* Ni4PtFe3 in Pmmm, V_Fe⁰ (site 3 of 3), cell size N_atoms = 32: PBEsol D(E) averaged from about 0.4 eV below to about 0.4 eV above EF 0.960 states/eV per atom, spin polarization ratio near the Fermi energy -45.80 %, cell spin magnetic moment 41.42 μ_B, largest local magnetic moment (spin contribution) 2.904 μ_B
* SnGaHf4N2 in P-6m2: WC (remark: doubtful: it includes the strain energy of another functional's geometry) heat of formation -1.30 eV/atom
* KAsF6 in C2/m, (010) slab, 7.7 Å thick layer: HSE06 valence band maximum below the vacuum level 11.50 eV
* GaCdAsS in R3m, (11-20) slab, 12.1 Å thick layer: r²SCAN valence band maximum below the vacuum level 5.64 eV
* HgRbF2Br in P21/m: HISS computed lowest direct bandgap 4.511 eV
* AlGa2MgCa, (100)-oriented slab, ≈11 Å thick, Al → Sn substitution at the outermost Al sites: PBEsol D(E) averaged from about 0.2 eV below to about 0.2 eV above EF 0.425 states/eV per atom
* PdAgPt4Ge2 in Cm: r²SCAN computed energy gap 0.00 eV
* Si5C in P-3m1, neutral C vacancy, 36-atom cell, Si-rich: LDA (remark: doubtful: it includes the strain energy of another functional's geometry) formation enthalpy 0.94 eV